DFT results

According to PBEsol, GaInPSb (R3m) (ε_biax = -1.5% in the (0001) plane) has a strain-induced change in total energy of 4.391 meV atom⁻¹ and an average of the two in-plane principal stresses (tension taken as positive) of -1.698 GPa.

According to PBEsol, cubic Cs3Sb (Fm-3m) (uniaxially strained by -1.2% along [110]) has a strain-induced change in total energy of 0.260 meV atom⁻¹ and a uniaxial stress (tension positive) of -0.143 GPa.